First-principles data

1. CH3NC(CH3)NCH2 adsorbed on the (010) surface of NiSi with mixed Ni/Si termination (lattice parameters b < a < c): r2SCAN+rVV10//rev-vdW-DF2 (remark: the same calculation in rev-vdW-DF2 missed its lab check) adsorption energy E_ads (negative = bound) -4.38 eV, formation energy taking CH4(g), NH3(g) and H2(g) as reference states 2.54 eV
2. Al4AsSb3 (No. 215), interstitial chlorine atom, chemically ordered alloy, elemental reservoirs (Δμ_i = 0 for all species): rev-vdW-DF2 with HSE06 band edges (remark: a lower state may be missing; not checked against measurements) defect formation energy at mid-gap 0.22 eV, energetically most favorable charge state, Fermi level halfway between VBM and CBM -1 e
3. α-cristobalite SiO2(101) with a single-silanol density of 4.9 nm⁻², reaction O-AlMe(OiPr)* + OH → O-AlMe(OCMe2)* + H2O (hydrogen abstraction by a radical; following O-H* + AlMe2(OiPr) → O-AlMe(OiPr)* + CH4; the grafted Al is bonded to one O and one OH of the surface), 1.63 nm² supercell: r2SCAN+rVV10 (remark: not checked against measurements; no saddle was found) activation barrier from the start of the path 0.00 eV, overall barrier E_b (biggest climb from any state to a downstream state, up to and including desorption) 0.67 eV
4. the reaction Al(CH3)2Cl* → Al(CH3)2* + Cl* on Al-terminated Al3Ti(110) precovered with 6.4 I per nm², 1.4 nm² cell: harmonic transition-state theory on r2SCAN+rVV10//rev-vdW-DF2 (remark: the same calculation in rev-vdW-DF2 missed its lab check on clean surfaces' barriers; the layer has a lower arrangement that the search missed; the saddle has no imaginary mode on a rigid slab; the surface itself rearranges; counts from the reactant's rearranged layer; the top may be too high, as its layer is in a higher form than the reactant's; may be too fast, as any rise to the separated fragments isn't counted) decadic logarithm of the reactive sticking coefficient at 300 °C in the absence of blocking by the layer -7.8
5. antipolar orthorhombic (Pbca) HfO2 with Y on 6.25% of the cation sites and compensating vacancies on 1.56% of the O sites, clamped to the polar phase's (111) plane at +1% biaxial strain, in its own lowest orientation, one quasi-random Hf30Y2O63 cell: r2SCAN (remark: not checked against measurements) energy relative to the polar orthorhombic Pca2_1 film -10.3 meV per formula unit
6. surface-hydroxylated anatase TiO2(001) (4.7 OH_t/nm²), surface Ti atom (bonded to 5 O, and to O of the adsorbate; 1.5 Å below the adsorbate-free surface's top heavy atom) beside the adsorbed product of the step O-Ti(OMe)3* + H2O → O-Ti(OH)(OMe)2* + MeOH (earlier: Ti(OMe)4 monomer binds at O-H and loses OMe as MeOH), adsorbed at an areal density of 0.78/nm²: HSE06 ΔSCF on r2SCAN+rVV10 geometries (remark: its lab check passed, but had no case like this; the real surface's full reconstruction is left out; the product may have lower forms; less sure for a transition metal in a compound) Ti 2p3/2 relative binding energy (substrate line set to zero) -0.08 eV
7. the reaction Co(CH2CHCH2)(CO)3* → Co(CH2CHCH)(CO)3* + H* on Si-terminated CoSi2(111) precovered with 6.1 CH2CHCH2 per nm², 1.49 nm² cell: r2SCAN+rVV10//rev-vdW-DF2 (remark: the same calculation in rev-vdW-DF2 missed its lab check on clean surfaces' barriers; the surface itself rearranges; it binds differently on the clean surface) ΔE_TS relative to the clean surface (gas-phase reference for both) 2.56 eV
8. gas-phase oxidative addition of CH3OH to RuCl2(CO)2 to form RuH(CH3O)Cl2(CO)2: CCSD(T)//ωB97X-D3(BJ) (remark: the same calculation in ωB97M-V missed its lab check on activation energies; its basis overbinds saddles with such heavy atoms, so the barrier is probably too low) H(TS) − H(separated reactants) at 298 K on the singlet (S = 0) surface 107.6 kJ mol⁻¹
9. bare AlN(10-10), C atom (bonded to F and 2 C, and to Al of the surface) of intact adsorbed hexafluorobutadiene, coverage 1.08 per nm²: r2SCAN on r2SCAN+rVV10 geometries (remark: at best metastable, as a reacted form is lower) Q_Bader of C (ground state) 0.16 e, atoms-in-molecules (AIM) charge on C with the core vacancy present and its charge counted -0.55 e, ΔN_Bader of the adsorbate (core-hole state minus ground state, overestimates charge transfer) 0.29
10. CH2-bridged OSG (SiCOH) with CH2 at 25% of the bridging sites (modeled as Si32C16O48H32), reaction Si-O + CH3OH → Si-OCH3 + H-O of one molecule with one Si-O bond, for one representative 1.62 Å Si–O bond, attacked Si coordinated by 4 O, leaving O by 2 Si, Si–O–Si angle 128°: PBE0-D3(BJ) on r2SCAN+rVV10 geometries (remark: the same calculation in r2SCAN+rVV10 missed its lab check on reaction energies; the glass is a bond-switching model) energy change on reaction, starting from the free gas and the gas-free glass (negative when favoured) 1.19 eV
11. amorphous In-Zn oxide (In:Zn = 5:1), O atom (bonded to 2 In and 2 Zn; 3.25 Å from the defect) at an O vacancy (charge +2; the missing O was bonded to 2 In and 2 Zn; nearest metals Zn at 2.3 Å, In at 2.4 Å, In at 2.4 Å, Zn at 2.7 Å and In at 3.8 Å): r2SCAN (remark: such values missed their lab check; a learned potential made the glass) ¹⁷O quadrupolar coupling constant C_Q 1.34 MHz, EFG asymmetry parameter η 0.71
12. interstitial Cr in amorphous InGaZnO4, E_F at midgap: DD-PBE0 on r2SCAN geometries (remark: not checked against measurements; a learned potential made the glass) charge state with the lowest formation energy 3 e
13. MFM capacitor at V = 0 (film: Pca21 Hf0.5Zr0.5O2 (001), both electrodes: TaN (111) with Ta termination), 8 cation planes thick, ordered alloy, rock-salt TaN strained to fit the film, abrupt single-domain model, polarization counted from cubic fluorite, with 1/2 O added for each outermost cation at its top interface: r2SCAN+rVV10 (remark: not checked against measurements; an electrode reconstructed) shift in the average of the top and bottom electron barriers on switching the polarization from down to up -0.19 eV, energy difference between the two polarisation directions (upward minus downward) 0.35 J/m^2, top-electrode bias that makes the up and down polarization states degenerate, to first order -0.28 V
14. O dangling bond backed by a single Al near the interface of amorphous Al2O3 deposited on monolayer WSe2, 1.1 Å into the amorphous Al2O3 from interface 2, total charge 0, reaction: O-H → bare O + H on a nearby anion: HSE06+D3(BJ) (remark: one path at one site in one model; not checked against measurements) forward activation energy 1.01 eV, back-reaction barrier, E_b,rev 0.15 eV, energy of reaction (final minus initial state) 0.86 eV
15. amorphous In-Ga oxide (In:Ga = 1:1), Ga atom (bonded to 5 O at 1.82 to 2.32 Å), defect-free, quenched sample 8: HSE06 on r2SCAN geometries (remark: such values missed their lab check; a learned potential made the glass) ⁷¹Ga quadrupole coupling constant (C_Q) 20.6 MHz
16. single NH3 molecule on freestanding single-layer 1H-MoS2 with a V_MoS6 vacancy complex (one Mo and all six neighbouring S removed), at the top of the permeation barrier: rev-vdW-DF2 on r2SCAN+rVV10 geometries (remark: the gas bonds to the opening on its way, and may stay there; the molecule can also react with the sheet) max. antiparallel local moment (PAW sphere, absolute value) 0.25 μ_B, maximum local moment magnitude, PAW-sphere integrated 0.38 μ_B
17. single silicon atom on the (0001) face of hafnium: r2SCAN+rVV10 (remark: not checked against measurements; the slab's magnetism may be an artefact) E_ads (vs. isolated atom, negative = bound) -5.254 eV
18. InP(110) at zero adsorbate coverage, etch step *InCl2 + Cl2(g) → *InCl2-Cl + Cl (on 1 P), where Cl is shared with In (Cl2 splitting its Cl-Cl bond; once the site has reacted with 2 Cl2), 1.47 nm² surface cell: RPBE//r2SCAN+rVV10 (remark: not checked against measurements; a barrierless path may exist; a higher saddle may lie on the way; a lower path may exist; the reference surface relaxed to a lower form; the saddle covers only a later part of the step) activation energy from the initial state 0.65 eV, transition-state energy relative to the separated reactants -1.93 eV
19. hafnium zirconium oxide HfZrO4 (No. 7), pair made of a substitutional lanthanum impurity at the hafnium site and a substitutional yttrium impurity at the zirconium site, polar orthorhombic phase, Hf and Zr in alternate (001) planes, charge -1, spin 1/2, about C1 symmetry, nucleus: O with 1 Hf at 2.02 Å, 1 Zr at 2.15 Å, 1 O at 2.28 Å and 1 La at 2.53 Å, 2.28 Å from the atom with the most spin: PBEsol on HSE06 geometries (remark: this charge is never the stable one; the defect's images may have set the spin's place) isotropic part of the ¹⁷O hyperfine tensor -28.5 MHz, axial component of the ¹⁷O hyperfine tensor, (A∥ − A_iso)/2 -55.5 MHz, ¹⁷O NQCC -5.43 MHz, ∫(ρ↑ − ρ↓) dV over the atom's Voronoi cell 0.361 electrons
20. amorphous multicomponent oxide with In, Ga and Zn cations in a mole ratio of 3:2:1, In atom (with a share of the trapped electrons; neighbours O at 2.10, 2.15, 2.20 and 2.30 Å; nearest metal In at 2.84 Å; 2.21 Å from the defect) at an O vacancy holding one H (charge -1; as H on metal; the missing O was bonded to 1 In, 1 Ga and 1 Zn; nearest metals Zn at 1.9 Å, Ga at 1.9 Å, In at 2.2 Å, Ga at 3.2 Å and In at 3.7 Å): LAK on r2SCAN geometries (remark: such values missed their lab check, which had only other elements; a learned potential made the glass; metals trap two of the electrons, and in HSE06 such forms are almost never as stable as charge +1) nuclear quadrupole interaction constant C_Q(¹¹⁵In) -318 MHz, EFG asymmetry parameter η 0.82
21. interstitial Bi in amorphous W2C, starting positions at the largest voids, after relaxation, mean over sites: RPBE on r2SCAN geometries (remark: the same calculation in r2SCAN missed its lab check; a learned potential made the glass; other atoms move most in some hops; single hops understate the barrier to diffusion) minimum single-hop barrier 1.84 eV
22. monoclinic Ga2O3, pair made of a substitutional indium impurity at the gallium site and a substitutional lithium impurity at the gallium site, charge -2, on the Ga site with 6 O at 1.94 to 2.07 Å, atom: O with 2 Ga at 1.81 to 1.97 Å, 1 Li at 2.10 Å and 1 In at 2.13 Å, 2.1 Å from the defect: r2SCAN QTAIM atomic charge of O in the ground state -1.31 e, Δq_Bader(O) relative to the pristine bulk 0.00 e
23. N2O adsorbed on the clean Al(111) surface, undissociated, 0.91 molecules/nm²: vdW-DF2 (remark: the same calculation in r2SCAN+rVV10 missed its lab check; the slab relaxes otherwise than in r2SCAN+rVV10; at best metastable, as a reacted form is lower in r2SCAN+rVV10) adsorption energy (negative if bound) -1.50 eV
24. amorphous ternary oxide containing gallium and zinc in a mole ratio of 1 to 1, O atom (neighbours Ga at 1.85 Å (which has 4 O), Ga at 1.86 Å (4 O), Zn at 2.10 Å (3 O); 3.36 Å from the defect) at an O vacancy (charge 0; the missing O was bonded to 2 Ga and 1 Zn; nearest metals Ga at 1.6 Å, Zn at 1.7 Å, Ga at 2.8 Å, Zn at 3.0 Å and Ga at 3.2 Å): r2SCAN with half a core hole (remark: such values missed their lab check; a learned potential made the glass) O K-edge XAS onset shift vs. the same atom in the defect-free structure -0.38 eV, O K-edge XAS spectral centroid relative to that of the same atom in the absence of the defect -0.10 eV
25. P at the Σ3 (112) coherent twin (symmetric tilt about [1-10]) in bcc W, dopant on W site, 1.36 dopant atoms/nm²: LAK + Landauer transport (remark: the same calculation in r2SCAN missed its lab check on pure metals' clean boundaries; the functionals differ widely on the added resistance; may not be converged) ΔRA relative to the clean boundary 0.27 fΩ m², RA product 1.38 fΩ m², mean probability of electron backscattering at the interface 50.2 %, G/A (Landauer) 0.3643 ×10¹⁵ S/m²
26. shorted MIM capacitor with a wurtzite Al0.67Sc0.33N(0001) dielectric and Pd(110) electrodes, 8 cation layers thick, ordered alloy with minority cations in zigzag chains, fcc Pd strained to match the film, abrupt interfaces, single domain: r2SCAN+rVV10 (remark: this method missed its lab check; the electrode is strained by up to 5.6%; an electrode reconstructed; includes any change in the interface's bonding) Φ_n(P away from electrode) − Φ_n(P toward electrode) 0.78 eV, effective interfacial screening length 0.035 angstrom
27. interstitial H near the interface of SiO2 on 4H-SiC(11-20), 6.8 Å into the 4H-SiC from interface 1, bonded to 1 C + 1 Si at charge +1, bonded to 4 Si at charge -1: HSE06 (remark: one site in one model; its depth differs with its charge; this method missed its lab check) effective Hubbard correlation energy U of the defect at charge 0 -1.16 eV
28. amorphous multicomponent oxide with In, Ga and Zn cations in a mole ratio of 5:1:3, O atom (bonded to 3 In and 1 Zn; 3.80 Å from the defect) at an O vacancy with one H 3.7 Å away (charge +1; as H on metal; the missing O was bonded to 3 In and 1 Zn; the metals nearest to the vacant site are Zn at 1.6 Å, In at 2.1 Å, In at 2.6 Å, Zn at 3.0 Å and In at 3.0 Å): HSE06 on r2SCAN geometries (remark: such values missed their lab check; a learned potential made the glass) ¹⁷O quadrupolar coupling constant C_Q 2.75 MHz
29. non-crystalline In2O3, In atom (bonded to 5 O at 2.07 to 2.23 Å), no defects, quench #6: HSE06 on r2SCAN geometries (remark: such values missed their lab check, which had only other elements; a learned potential made the glass; the sign means little, as η is near 1) nuclear quadrupole interaction constant C_Q(¹¹⁵In) 239 MHz
30. β-Si3N4(0001) (6.0 OH nm⁻², 6.0 NH nm⁻²) covered with 2.7 nm⁻² of adsorbed HCl, 1.50 nm² surface cell: r2SCAN+rVV10 (remark: a rebuilt layer, which a real surface needn't reach; the starting surface has a lower form) surface-modification-induced change in vacuum level relative to the electrostatic potential at the slab center -0.89 eV
31. single indium atom on the (100) face of rhodium: transition-state theory on PBEsol with r2SCAN+rVV10's prefactor (remark: the same calculation in r2SCAN+rVV10 missed its lab check on barriers) jump rate per path along the easiest diffusion direction at 25 °C 1600 s⁻¹, jump rate per path along the easiest diffusion direction at 100 °C 120000 s⁻¹, jump rate per path along the easiest diffusion direction at 250 °C 1.7e+07 s⁻¹, jump rate per path along the easiest diffusion direction at 400 °C 2.6e+08 s⁻¹
32. HfO2 (Pca21), Si on Hf's site next to Zr on Hf's site, charge +1, spin 1/2, about C1 symmetry, nucleus: Hf with 7 O at 2.05 to 2.32 Å, 3.54 Å from the atom with the most spin: HSE06 (remark: the electron may be partly the host's own; the isotropic part lacks core polarization) hafnium-177 hyperfine interaction tensor eigenvalue closest to zero -4.80 MHz, ¹⁷⁷Hf HFC principal value A_ii (second largest in magnitude) -5.20 MHz, ¹⁷⁷Hf A-tensor eigenvalue of largest magnitude -5.40 MHz